{"compound": "hexagonal La2O3", "space_group": "P-3m1", "system": "vacancy of La next to a vacancy of O, charge -2, spin 1/2, on the O site with 4 La at a mean 2.39 Å, about Cs symmetry, nucleus: La with 6 O at 2.31 to 2.83 Å, with the most spin", "method": "hybrid DFT (HSE06)", "remark": "the isotropic part lacks core polarization", "isotropic hyperfine constant a_iso of ¹³⁹La [MHz]": 364, "lanthanum-139 axial hyperfine parameter b (with A∥ = a + 2b) [MHz]": 8.62}
{"compound": "m-hafnium dioxide", "system": "La_Hf, charge +1, spin 1, about C1 symmetry, nucleus: La with 7 O at 2.31 to 2.42 Å, part of the defect, 2.34 Å from the atom with the most spin", "method": "DD-PBE0 on HSE06 geometries", "remark": "a lower, rearranged state exists; the isotropic part lacks core polarization", "isotropic hyperfine constant a_iso of ¹³⁹La [MHz]": 92.8, "lanthanum-139 axial hyperfine parameter b (with A∥ = a + 2b) [MHz]": -17.4}